Computed values

Within transition-state theory on r2SCAN+rVV10, the reaction Ru(tmm)(CO)3 → Ru(tmm)(CO)2* + CO (Ru(tmm)(CO)3 = tricarbonyl(trimethylenemethane)ruthenium) at a full inhibitor layer of (3-aminopropyl)triethoxysilane (bound by APTES + H* → SiC7H18NO2* + C2H6O; 1.4 per nm²), less one molecule per cell, on amorphous SiO$_{2}$ film surface with an areal OH density of 4.1/nm² (supercell area 1.45 nm², p$_{gas}$ = 10 Pa) (remark: not checked against measurements; one patch of a glass that a learned potential made; the slab has a lower form; with estimated vibrations) is found to have a log10 of the forward prefactor in s⁻¹ at 250 °C, with the adsorbed state as the initial state of 11.9 and a log10 k$_{fwd}$ (k$_{fwd}$ in s⁻¹, adsorbed reactant) at 250 °C of -5.0.
The reaction [C6H13S]* + Ru(EtCp)2 → EtCp* + [C6H13S]Ru(EtCp) (Ru(EtCp)2 = bis(ethylcyclopentadienyl)ruthenium) at a full inhibitor layer of hexanethiol (bound by HexSH → C6H13S* + ½ H2; 5.7 per nm²), less one molecule per cell, on clean Ru(0001) (supercell area 1.57 nm², p$_{gas}$ = 10 Pa) was studied in transition-state theory on r2SCAN+rVV10 (remark: not checked against measurements; an inhibitor lifts off the surface, over an unknown barrier; from a constrained structure, not a true saddle; includes a rearrangement of the surface; the top may be a constrained point on the way into the layer; with estimated vibrations), where its log10 of the forward prefactor in s⁻¹ at 250 °C, with the adsorbed state as the initial state equals 12.8 and its log10 k$_{fwd}$ (k$_{fwd}$ in s⁻¹, adsorbed reactant) at 250 °C equals -18.6.